formula & space group & case & theory & remark & result \\
\hline
YO(NO$_3$) & Pcca & 300 K & r2SCAN+rVV10 & - & median phonon group velocity (heat-carrying modes, κ$_{max}$ direction) 2.4 km s⁻¹; median τ of heat-carrying phonons along the κ$_{max}$ direction 2.4 ps \\
Ca$_2$LaNbO$_6$ & R3 & La antisite on the Ca site (LaCa), crystallographic site 3a located at 0, 0, 0 & r2SCAN with HSE06 band edges & further charges may be stable & E$_{CBM}$ - E(0/1+) 0.71 eV \\